amorphous mixed oxide of indium, gallium and zinc in the atomic proportions 2:3:1, O atom (bonded to 2 In and 1 Zn; 2.64 Å from the defect) at interstitial H (charge -1; as H on metal; nearest metals In at 1.8 Å, In at 2.1 Å, Ga at 2.7 Å, Ga at 2.8 Å and In at 3.2 Å)
functional: DFT-r2SCAN
remark: such values missed their lab check; a learned potential made the glass; the structure isn't a minimum in HSE06; usually not the lowest form at this charge; includes a lasting rearrangement of the glass
nuclear quadrupole coupling constant C_Q of ¹⁷O: 4.63 MHz
quadrupolar asymmetry parameter η$_{Q}$: 0.55

amorphous Ga-Zn-O with Ga:Zn = 1:1, O atom (bonded to 3 Ga; 3.21 Å from the defect) at interstitial H (charge +1; as a hydroxyl; nearest metals Zn at 2.5 Å, Ga at 2.5 Å, Ga at 2.5 Å, Ga at 2.6 Å and Zn at 2.8 Å)
functional: HSE06 on r2SCAN geometries
remark: such values missed their lab check; a learned potential made the glass; includes a lasting rearrangement of the glass
nuclear quadrupole coupling constant C_Q of ¹⁷O: 6.04 MHz

amorphous mixed oxide of indium, gallium and zinc in the atomic proportions 10:1:1, O atom (bonded to 3 In at 2.10 to 2.18 Å), defect-free, melt-quenched sample 6
functional: LAK on r2SCAN geometries
remark: such values missed their lab check; a learned potential made the glass
nuclear quadrupole coupling constant C_Q of ¹⁷O: 2.26 MHz

amorphous In-Ga-Zn oxide (In:Ga:Zn = 1:2:1), O atom (bonded to 1 Ga and 2 Zn; 3.14 Å from the defect) at interstitial H (charge -1; as H on metal; nearest metals Zn at 1.6 Å, Zn at 1.8 Å, Zn at 2.9 Å, In at 3.3 Å and Ga at 3.5 Å)
functional: HSE06 on r2SCAN geometries
remark: such values missed their lab check; a learned potential made the glass; usually not the lowest form at this charge; includes a lasting rearrangement of the glass
nuclear quadrupole coupling constant C_Q of ¹⁷O: 4.26 MHz

amorphous mixed oxide of indium, gallium and zinc in the atomic proportions 2:1:2, O atom (bonded to 1 In, 1 Ga and 1 Zn; 3.14 Å from the defect) at interstitial H (charge -1; as H on metal; nearest metals In at 1.8 Å, In at 2.2 Å, Ga at 2.7 Å, Zn at 2.8 Å and Ga at 2.9 Å)
functional: HSE06 on r2SCAN geometries
remark: such values missed their lab check; a learned potential made the glass; usually not the lowest form at this charge
nuclear quadrupole coupling constant C_Q of ¹⁷O: 4.38 MHz

amorphous mixed oxide of indium, gallium and zinc in the atomic proportions 5:1:6, O atom (bonded to 2 In and 2 Zn; 3.04 Å from the defect) at an O vacancy holding two H (charge +2; as one H on metal and a hydroxyl; the missing O was bonded to 4 Zn; nearest metals Zn at 1.9 Å, Zn at 1.9 Å, Zn at 2.0 Å, Zn at 2.0 Å and Ga at 3.6 Å)
functional: DFT-r2SCAN
remark: such values missed their lab check; a learned potential made the glass
nuclear quadrupole coupling constant C_Q of ¹⁷O: -1.57 MHz
quadrupolar asymmetry parameter η$_{Q}$: 0.71

amorphous mixed oxide of indium, gallium and zinc in the atomic proportions 1:1:4, O atom (bonded to 1 In, 1 Ga and 2 Zn; 3.95 Å from the defect) at an O vacancy (charge +2; the missing O was bonded to 1 In, 1 Ga and 2 Zn; nearest metals Zn at 2.1 Å, Zn at 2.3 Å, Ga at 2.3 Å, In at 2.6 Å and Ga at 2.9 Å)
functional: DFT-r2SCAN
remark: such values missed their lab check; a learned potential made the glass
nuclear quadrupole coupling constant C_Q of ¹⁷O: -2.54 MHz
quadrupolar asymmetry parameter η$_{Q}$: 0.43

amorphous In-Zn-O with In:Zn = 1:3, O atom (bonded to 4 Zn; 3.59 Å from the defect) at an O vacancy (charge +2; the missing O was bonded to 2 In and 2 Zn; nearest metals In at 2.4 Å, In at 2.5 Å, Zn at 2.5 Å, Zn at 2.9 Å and Zn at 2.9 Å)
functional: LAK on r2SCAN geometries
remark: such values missed their lab check; a learned potential made the glass
nuclear quadrupole coupling constant C_Q of ¹⁷O: 1.56 MHz

amorphous mixed oxide of indium, gallium and zinc in the atomic proportions 1:3:6, O atom (bonded to 1 In, 1 Ga and 2 Zn; 2.97 Å from the defect) at an O vacancy with one H 2.3 Å away (charge -1; as H on metal; the missing O was bonded to 1 Ga and 3 Zn; the metals nearest to the vacant site are Ga at 1.5 Å, Zn at 1.7 Å, Zn at 1.7 Å, Zn at 2.6 Å and In at 3.4 Å)
functional: HSE06 on r2SCAN geometries
remark: such values missed their lab check; a learned potential made the glass; metals trap two of the electrons, and in HSE06 such forms are almost never as stable as charge +1
nuclear quadrupole coupling constant C_Q of ¹⁷O: -3.26 MHz

amorphous InGaZnO4, O atom (bonded to 3 In; 2.58 Å from the defect) at an O vacancy with one H 4.0 Å away (charge -1; as H on metal; the missing O was bonded to 1 In, 1 Ga and 1 Zn; the metals nearest to the vacant site are Ga at 1.4 Å, In at 1.7 Å, Zn at 2.2 Å, Zn at 3.3 Å and In at 3.5 Å)
functional: HSE06 on r2SCAN geometries
remark: such values missed their lab check; a learned potential made the glass; metals trap two of the electrons, and in HSE06 such forms are almost never as stable as charge +1
nuclear quadrupole coupling constant C_Q of ¹⁷O: 5.63 MHz

amorphous In-Zn-O with In:Zn = 2:1, O atom (bonded to 3 In and 1 Zn; 3.92 Å from the defect) at interstitial H (charge -1; as a hydroxyl; nearest metals In at 2.4 Å, In at 2.7 Å, In at 2.7 Å, In at 3.3 Å and In at 3.4 Å)
functional: DFT-r2SCAN
remark: such values missed their lab check; a learned potential made the glass; it may ionize in a larger cell; metals trap two of the electrons, and in HSE06 such forms are almost never as stable as charge +1
nuclear quadrupole coupling constant C_Q of ¹⁷O: -0.93 MHz
quadrupolar asymmetry parameter η$_{Q}$: 0.23

amorphous mixed oxide of indium, gallium and zinc in the atomic proportions 2:1:3, O atom (bonded to 1 In and 3 Zn; 3.30 Å from the defect) at interstitial H (charge -1; as a hydroxyl; nearest metals Zn at 2.5 Å, Zn at 2.6 Å, Zn at 2.6 Å, Ga at 2.7 Å and In at 2.7 Å)
functional: DFT-r2SCAN
remark: such values missed their lab check; a learned potential made the glass; it may ionize in a larger cell; metals trap two of the electrons, and in HSE06 such forms are almost never as stable as charge +1; the sign means little, as η is near 1
nuclear quadrupole coupling constant C_Q of ¹⁷O: -2.08 MHz
quadrupolar asymmetry parameter η$_{Q}$: 0.98

amorphous mixed oxide of indium, gallium and zinc in the atomic proportions 3:1:1, O atom (bonded to 4 In at 2.14 to 2.41 Å), defect-free, melt-quenched sample 6
functional: r2SCAN with semicore states
remark: such values missed their lab check; a learned potential made the glass
nuclear quadrupole coupling constant C_Q of ¹⁷O: 3.43 MHz

amorphous In-Ga oxide (In:Ga = 3:1), O atom (bonded to 1 In and 2 Ga; 3.77 Å from the defect) at interstitial H (charge -1; as a hydroxyl; nearest metals Ga at 2.3 Å, In at 2.6 Å, In at 2.8 Å, Ga at 3.0 Å and In at 3.3 Å)
functional: DFT-r2SCAN
remark: such values missed their lab check; a learned potential made the glass; the structure isn't a minimum in HSE06; it may ionize in a larger cell; metals trap two of the electrons, and in HSE06 such forms are almost never as stable as charge +1; includes a lasting rearrangement of the glass
nuclear quadrupole coupling constant C_Q of ¹⁷O: 3.93 MHz
quadrupolar asymmetry parameter η$_{Q}$: 0.22

amorphous Ga-Zn-O with Ga:Zn = 2:1, O atom (bonded to 2 Ga and 1 Zn; to 2 Ga and 2 Zn without the defect; 3.59 Å from the defect) at an O vacancy holding two H (charge 0; as two H on metals; the missing O was bonded to 2 Ga and 2 Zn; nearest metals Zn at 1.7 Å, Ga at 2.0 Å, Ga at 2.2 Å, Zn at 2.4 Å and Zn at 3.5 Å)
functional: HSE06 on r2SCAN geometries
remark: such values missed their lab check; a learned potential made the glass
nuclear quadrupole coupling constant C_Q of ¹⁷O: 5.53 MHz

amorphous In-Ga-O with In:Ga = 1:2, O atom (bonded to 3 Ga; 3.23 Å from the defect) at interstitial H (charge +1; as a hydroxyl; nearest metals Ga at 2.6 Å, Ga at 2.6 Å, Ga at 2.7 Å, Ga at 3.1 Å and In at 3.3 Å)
functional: DFT-r2SCAN
remark: such values missed their lab check; a learned potential made the glass; includes a lasting rearrangement of the glass
nuclear quadrupole coupling constant C_Q of ¹⁷O: 5.27 MHz
quadrupolar asymmetry parameter η$_{Q}$: 0.18

amorphous In-Ga-O with In:Ga = 1:1, O atom (bonded to 3 Ga at 1.86 to 1.99 Å), defect-free, melt-quenched sample 8
functional: LAK on r2SCAN geometries
remark: such values missed their lab check; a learned potential made the glass
nuclear quadrupole coupling constant C_Q of ¹⁷O: 5.29 MHz

amorphous In-Zn-O with In:Zn = 1:5, O atom (bonded to 4 Zn at 1.99 to 2.05 Å), defect-free, melt-quenched sample 4
functional: LAK on r2SCAN geometries
remark: such values missed their lab check; a learned potential made the glass; the sign means little, as η is near 1
nuclear quadrupole coupling constant C_Q of ¹⁷O: -1.37 MHz

amorphous Ga-Zn-O with Ga:Zn = 5:1, O atom (bonded to 2 Ga and 1 Zn at 1.85 to 2.02 Å), defect-free, melt-quenched sample 8
functional: r2SCAN with semicore states
remark: such values missed their lab check; a learned potential made the glass
nuclear quadrupole coupling constant C_Q of ¹⁷O: 5.56 MHz

amorphous Ga-Zn oxide (Ga:Zn = 1:5), O atom (bonded to 4 Zn; 3.78 Å from the defect) at interstitial H (charge +1; as a hydroxyl; nearest metals Zn at 2.4 Å, Zn at 2.6 Å, Zn at 3.1 Å, Ga at 3.1 Å and Zn at 3.1 Å)
functional: HSE06 on r2SCAN geometries
remark: such values missed their lab check; a learned potential made the glass; the sign means little, as η is near 1
nuclear quadrupole coupling constant C_Q of ¹⁷O: 1.54 MHz

amorphous mixed oxide of indium, gallium and zinc in the atomic proportions 4:1:1, O atom (bonded to 3 In and 1 Zn; 2.83 Å from the defect) at interstitial H (charge -1; as a hydroxyl; nearest metals Zn at 2.5 Å, In at 2.5 Å, In at 2.7 Å, In at 2.8 Å and In at 3.0 Å)
functional: DFT-r2SCAN
remark: such values missed their lab check; a learned potential made the glass; metals trap two of the electrons, and in HSE06 such forms are almost never as stable as charge +1; includes a lasting rearrangement of the glass; the sign means little, as η is near 1
nuclear quadrupole coupling constant C_Q of ¹⁷O: 2.26 MHz
quadrupolar asymmetry parameter η$_{Q}$: 0.93

amorphous Ga2O3, O atom (bonded to 3 Ga; 3.77 Å from the defect) at interstitial H (charge -1; as H on metal; nearest metals Ga at 1.6 Å, Ga at 2.3 Å, Ga at 3.0 Å, Ga at 3.1 Å and Ga at 3.2 Å)
functional: HSE06 on r2SCAN geometries
remark: such values missed their lab check; a learned potential made the glass; usually not the lowest form at this charge
nuclear quadrupole coupling constant C_Q of ¹⁷O: 5.90 MHz

amorphous mixed oxide of indium, gallium and zinc in the atomic proportions 1:1:2, O atom (bonded to 1 Ga and 2 Zn; 3.44 Å from the defect) at an O vacancy with one H 3.1 Å away (charge -1; as H on metal; the missing O was bonded to 2 Ga and 1 Zn; the metals nearest to the vacant site are In at 1.8 Å, Zn at 2.1 Å, Ga at 2.7 Å, In at 3.0 Å and Ga at 3.1 Å)
functional: LAK on r2SCAN geometries
remark: such values missed their lab check; a learned potential made the glass; it may ionize in a larger cell; metals trap two of the electrons, and in HSE06 such forms are almost never as stable as charge +1
nuclear quadrupole coupling constant C_Q of ¹⁷O: 5.26 MHz

amorphous In-Ga-O with In:Ga = 2:1, O atom (bonded to 4 In at 2.14 to 2.31 Å), defect-free, melt-quenched sample 4
functional: r2SCAN with semicore states
remark: such values missed their lab check; a learned potential made the glass
nuclear quadrupole coupling constant C_Q of ¹⁷O: 4.17 MHz